Compound  Space group  Method  Remark  Ge₂Sb₂Se₅–Ge₂Bi₂Se₅ mixing energy (Cm endmembers as reference) [meV atom⁻¹]
Ge₄BiSb₃Se₁₀  Pm, No. 6  WC  doubtful: it includes the strain energy of another functional's geometry  1.341